Calculated properties

Calculations on V5PtC2 [Immm] with MACE-MPA-0 (machine-learned potential) yield a Hill-averaged shear modulus GH of 79.62 GPa, a VRH-averaged elastic modulus E of 217.8 GPa, a Poisson's ratio νH in the Hill approximation of 0.368, a longitudinal wave speed cL in a polycrystal of 6.687 km/s, a S-wave velocity of the polycrystalline material of 3.055 km/s and a Debye temperature (elastic) of 453.8 K. Calculations on SrInAlS4 [P4/nbm] with PBEsol yield a Hill-averaged shear modulus GH of 19.86 GPa, a VRH-averaged elastic modulus E of 50.45 GPa, a C11 of 60.99 GPa, a C12 of 18.67 GPa, a C13 of 17.69 GPa and a C33 of 108.4 GPa.